Computed values

| formula | space group | theory | atomic volume [Å3/atom] |
|---|---|---|---|
| Ba3SrRe2N6 | P-3m1 | r2SCAN | 21.7 |
| selenium tetrafluoride | P2₁2₁2₁, #19 | r2SCAN+rVV10 | 14.5 |